First-principles data

Formula & Method & Remark & Thermochemical threshold energy at 0 K [eV] \\
\hline
electron-impact ion-pair formation from gas-phase TaH4 giving TaH3⁺ and H⁻ & r²SCAN-D4//ωB97X-D3(BJ) & not checked against measurements & 10.08 \\
the gas-phase dissociative electron attachment e⁻ + YCp → Y + Cp⁻ & B2GP-PLYP-D3(BJ)//ωB97X-D3(BJ) & not checked against measurements; a ground state's spin is unsure; an atom's spin-orbit lowering may be too small & 2.39 \\
gas-phase dissociative electron attachment e⁻ + GeH2(SMe2) → GeH(SMe2) + H⁻ & PBE0-D3(BJ)//ωB97X-D3(BJ) & not checked against measurements & 2.27 \\
EI fragmentation HfF4(AsH3) + e⁻ → [AsH3]⁺ + HfF4 + 2e⁻ (gas phase) & PBE0-D3(BJ)//ωB97X-D3(BJ) & not checked against measurements & 10.01 \\